DFT results

We ran r²SCAN+rVV10 on the reaction O-H* + InMe3 → O-InMe2* + CH4 (first ligand exchange) on hydroxylated bixbyite Y2O3(111), with 3.1 bridging OH per nm² (1.94 nm² cell) and found that its TS distance between the H and C atoms that become bonded is 1.36 Å, its TS distance between the In and O atoms that become bonded is 3.56 Å, its R(O-H) in the transition-state geometry, bond broken is 1.31 Å, its R(In-C) in the transition-state geometry, bond broken is 2.53 Å and its lower bound on the imaginary mode frequency at the first-order saddle point is 1233 cm^-1.

We ran r²SCAN+rVV10 on the reaction N2H4(g) + C2H5* → N2H3* + C2H6(g) (exchange with a surface group; the molecule's H atom bonds to the surface group's C atom, and the rest of the molecule stays on the surface) at a surface Ga atom on H-passivated GaN(0001), except at the reaction site (H coverage of 3/4 monolayer, adjacent Ga-H group, surface supercell of 1.05 nm²) and found that its TS distance between the H and C atoms that become bonded is 1.30 Å, its R(N-H) in the transition-state geometry, bond broken is 1.51 Å, its R(Ga-C) in the transition-state geometry, bond broken is 2.24 Å and its lower bound on the imaginary mode frequency at the first-order saddle point is 965 cm^-1.

We ran r²SCAN+rVV10 on the reaction La-O-H* + InMe3 → La-O-InMe2* + CH4 (next cycle's ligand exchange; following O-H* + LaCp3 → O-La(C5H5)2* + CpH and then O-La(C5H5)2* + H2O → O-La(C5H5)(OH)* + CpH and then O-La(C5H5)(OH)* + H2O → O-La(OH)2* + CpH; the grafted La is bonded to two O and two OH of the surface) on α-cristobalite SiO2(101) with 4.9 single silanols per nm² (1.63 nm² cell) (remark: the reference surface relaxed to a lower form; the starting fragment isn't quite the equation's) and found that its saddle-point distance R(H···C) of the bond formed in the reaction is 1.50 Å, its saddle-point distance R(In···O) of the bond formed in the reaction is 2.45 Å, its saddle-point distance R(O···H) of the bond broken in the reaction is 1.16 Å, its saddle-point distance R(In···C) of the bond broken in the reaction is 2.42 Å and its saddle-point imaginary-mode frequency (lower bound) is 828 cm^-1.

When the reaction Si-H* + Al(iBu)3 → Si-Al(iBu)2* + isobutane (ligand exchange on a hydrogen-ended surface) on H:Si(100)-2×1 with both atoms of every dimer singly terminated (cell area 1.18 nm²) is calculated with r²SCAN+rVV10 (remark: crowded by its periodic images), the saddle-point distance R(H···C) of the bond formed in the reaction is 1.61 Å, the saddle-point distance R(Al···Si) of the bond formed in the reaction is 2.69 Å, the saddle-point distance R(Si···H) of the bond broken in the reaction is 1.84 Å, the saddle-point distance R(Al···C) of the bond broken in the reaction is 2.14 Å and the saddle-point imaginary-mode frequency (lower bound) is 1065 cm^-1.